Simulation summary

When the reaction Al(Me-amd)* → Al* + Me-amd* on Ru(10-11) (Me-amd: N,N'-dimethylacetamidinate) is calculated with harmonic transition-state theory on r2SCAN+rVV10//rev-vdW-DF2 (remark: the same calculation in rev-vdW-DF2 missed its lab check on barriers), the log10 of the forward rate constant in s⁻¹ (200 °C) is 4.8, the log10 of the forward rate constant in s⁻¹ (300 °C) is 6.4, the log10 of the forward rate constant in s⁻¹ (400 °C) is 7.5 and the log10 of the backward rate constant in s⁻¹ (300 °C, per site at unit coverages) is 4.4.